Calculated properties

Within binary-encounter-Bethe (BEB) theory on G0W0 levels//ωB97X-D3(BJ), gaseous SiH2(OH)2 (name: dihydroxysilane) (remark: not checked against measurements) is found to have a total electron-impact ionization cross section at 15 eV of 0.557 Å², a total electron-impact ionization cross section at 20 eV of 2.10 Å², a total electron-impact ionization cross section at 30 eV of 4.55 Å², a total electron-impact ionization cross section at 50 eV of 6.75 Å², a total electron-impact ionization cross section at 70 eV of 7.38 Å² and a total electron-impact ionization cross section at 100 eV of 7.38 Å².